Calculated properties

Calculations on a (11-20)-oriented alpha-GeTe surface (R3m, no. 160) (4.2 Å thin film) with GGA-PBE yield a surface energy of 0.18 J/m2.